Computed values

| formula | space group | case | method | result | experiment |
|---|---|---|---|---|---|
| CsLiZnO2 | #119 | - | r2SCAN | high-frequency dielectric constant ε_∞ (r2SCAN) 3.60 | - |
| Nb6Mo5Pt | Immm | - | r2SCAN | magnetic moment per atom 0.00 μB/atom | - |
| Co7Ni | #225 | - | r2SCAN | enthalpy of formation 0.01 eV per atom | - |
| AgZn2InTe4 | #121 | - | r2SCAN | high-frequency dielectric constant ε_∞ (r2SCAN) 8.69 | - |
| Ni2TiSi(10-16) slab | #194 | non-spin-polarized | r2SCAN | surface energy γ 2.48 J/m^2 | - |
| MgCd2Se3 | Cmc21 | temperature: 600, bands: hse06, carriers: electrons, doping: 19 | AMSET without the carriers' screening of phonons (r2SCAN's bands fitted to HSE06's, with spin-orbit coupling) | electron mobility at 600 K (AMSET) 89 cm² V⁻¹ s⁻¹; electron drift mobility along the second-best axis at T = 600 K from AMSET 92 cm² V⁻¹ s⁻¹; POP share of the total electron scattering rate at 600 K (pure crystal) 96 %; intrinsic electron–polar-phonon scattering rate at 600 K 107.9 per ps; μ_n from AMSET at 600 K and 10¹⁹ electrons/cm³ 71 cm² V⁻¹ s⁻¹; electron conductivity σ_n at 600 K (10¹⁹ electrons/cm³, AMSET) 113 S/cm | - |
| Sc2ZrTe4 | #12 | - | r2SCAN | magnetic moment per atom 0.00 μB/atom | - |
| LaZnGa3 | I4mm | (112) surface | r2SCAN | surface energy γ 0.85 J/m^2 | - |
| wurtsalt ZnZrN2 | P3m1 | - | QSGW with the vertex | quasiparticle band gap from QSGW including vertex corrections 3.46 eV; minimum direct band gap from QSGW with vertex corrections 4.14 eV | - |
| MgZrN2(001) slab | #141 | - | r2SCAN | ionisation energy 4.06 eV | - |
| Sc5Sb4S | I4/m | (001) surface | r2SCAN+rVV10 | vacuum work function 3.99 eV | - |
| In2SnO5(112) slab | #141 | - | r2SCAN | ionisation energy 7.30 eV | - |
| tetragonal thallium indium selenide | #140 | - | HSE06 | calculated band-gap energy 1.10 eV | band gap = 1.1 eV |
| ZnBe2S3 | #9 | - | r2SCAN | enthalpy of formation -1.12 eV per atom | - |
| NaGdTi2O6 | #31 | - | r2SCAN+U | bulk modulus K 174 GPa | - |
| Al2CS | #33 | - | DD-r2SCANH | excess of the smallest direct bandgap over the fundamental bandgap at the DD-r2SCANH level 0.00 eV | - |
| SiPN3 | #31 | - | r2SCAN | G 117 GPa; Young's modulus 279 GPa | - |
| AuAsS | Pca21 | - | an optimally tuned hybrid (PBE-based, with a spin-orbit correction) | min. direct gap minus E_g (optimally tuned hybrid DFT) 0.26 eV | - |
| lithium orthotitanate (Li4TiO4) | #63 | - | r2SCAN | calculated density 2.61 g/cm³; energy above the convex hull of competing phases -5 meV/atom; atomisation energy per atom 5.07 eV per atom | - |
| LiGe2Te3 | C2/m | - | r2SCAN+rVV10 | calculated band-gap energy 0.53 eV | - |
| SrAs2P | #12 | - | Boltzmann equation in r2SCAN+rVV10 | relative coherence contribution to the lattice thermal conductivity at 300 K (BTE, r2SCAN) 3.00 %; average phonon linewidth-to-frequency ratio at 300 K from the Boltzmann transport equation with r2SCAN 1.60 % | - |
| Ca3TaN3 | #63 | - | r2SCAN | calculated density 4.77 g/cm³; energy above the convex hull of competing phases 17 meV/atom; atomisation energy per atom 5.33 eV per atom | - |
| TiTaSi | #70 | - | r2SCAN | enthalpy of formation -0.68 eV per atom | - |
| ScAlCO | #166 | - | PBE0 | enthalpy of formation -1.85 eV per atom | - |
| BaSb2O(BO3)2 | #176 | - | G0W0 with spin-orbit coupling | calculated band-gap energy 4.57 eV | - |
| β-indium(II) selenide | - | - | r2SCAN+rVV10 | κ_lat along the highest-conductivity axis (T = 300 K, r2SCAN+rVV10) 10.5 W m⁻¹ K⁻¹ | - |
| BaAgO2 | #123 | - | PBEsol | enthalpy of formation -1.51 eV per atom | - |
| SrScIO6 | #163 | - | r2SCAN | enthalpy of formation -2.09 eV per atom | - |
| Pd5Pt5Cu2 | C2/m | - | r2SCAN | ħω_p (r²SCAN) 4.68 eV; electrical resistivity of a square nanowire 8 nm wide at 300 K (r2SCAN) 28.2 μΩ·cm; electrical resistivity due to phonon scattering at 77 K, calculated with Ziman's formula and the r2SCAN functional 3.08 μΩ·cm; Drude relaxation time at 300 K (r2SCAN) 13.1 fs; r2SCAN relative temperature coefficient of the electron-phonon resistivity, d(ln ρ)/dT, at 300 K 0.352 % per K; r2SCAN electrical resistivity anisotropy ratio (max/min) 1.53 | - |
| Ca3Bi4(100) slab | #43 | - | r2SCAN | vacuum work function 4.02 eV | - |
| Nd2Co3Al9(110) slab | #63 | non-spin-polarized | r2SCAN | surface energy γ 1.62 J/m^2 | - |
| Na2Ni3O5 | P-1 | double counting: following, bands: r2scan, kelvin: 600, wavelength: 633 | r2SCAN+DMFT at 600 K with a U on the anions, paramagnetic, at long wavelengths | n(ω→0) from DMFT 2.16 | - |